Simulation summary

* Ge(100)-(2×1), with one Cl on each dimer atom, after adsorbing 3.1 O per nm², reaction O(g) → O(surface), 1.28 nm² cell: rev-vdW-DF2//r2SCAN+rVV10 (remark: r2SCAN+rVV10 missed its lab check on metals; a rebuilt layer, which a real surface needn't reach) integral reaction energy at this coverage, averaged from zero coverage -5.37 eV
* originally adsorbate-free Si(100) with buckled dimer rows in p(2×2) order, with 13.5 I nm⁻² added by adsorption, reaction 1/2 I2(g) → I(surface), 1.18 nm² surface cell: RPA@PBEsol//r2SCAN+rVV10 (remark: r2SCAN+rVV10 missed its lab check on metals; a rebuilt layer, which a real surface needn't reach) integral reaction energy at this coverage, averaged from zero coverage -0.95 eV